Simulation summary

substitutional S on Al sites at the Al3Sc(111)/O-terminated α-quartz SiO2(0001) coincidence interface, areal solute density 1/0.87 nm⁻², commensurate 3:4 surface cells, θ = 30°, ε(SiO2) = 1.7%, 1.7% by r2SCAN meta-GGA (remark: not checked against measurements; an idealized interface, with no sites tried inside the SiO2; the partner has distorted; a lower structure may exist; the conductor would break within itself first; the fracture surfaces are metastable; the bare oxygen-rich face may have a lower form) => substitutional-solute segregation energy to the Al3Sc fracture surface from bulk Al3Sc (negative for favorable segregation) -3.23 eV
Cu substituting for Al at the coincidence interface of Al3Sc(111) with Ta-terminated WC-type TaN(0001), one solute atom per 0.87 nm², matched at 1:4 surface cells, rotated by 0°, TaN strained by -1.6% and -1.6% by r2SCAN meta-GGA (remark: not checked against measurements; an idealized interface, with no sites tried inside the TaN; the host has moments that may be an artifact; the conductor would break within itself first) => substitutional-solute segregation energy to the Al3Sc fracture surface from bulk Al3Sc (negative for favorable segregation) 0.47 eV
Sc substituting for Al at the coincidence interface of Al3Sc(111) with Si-terminated 3C-SiC(111), single antisite per 1.16 nm², domain-matched 4:13 in surface cells, rotated 13.9°, residual strain of 4.1% and 4.1% in the SiC by r2SCAN meta-GGA (remark: not checked against measurements; an idealized interface, with no sites tried inside the SiC; the conductor would break within itself first; includes a transfer of charge that parted faces wouldn't have) => free-surface segregation energy from a substitutional site in bulk Al3Sc (negative if bound) (antisite atom on the SiC fracture surface) -1.08 eV